Simulation summary

1. Sr3BeN2O (space group P4/mmm): TASK conduction-band effective mass 0.61 m_0
2. LiCuS (space group F-43m): r2SCAN meta-GGA conduction-band effective mass 0.24 m_0